Calculated properties

HSE06 gives VHfO3 in R-3 a calculated band gap of 3.26 eV.

HSE06 gives Ba4GeP4 in P-43n a calculated band gap of 1.69 eV.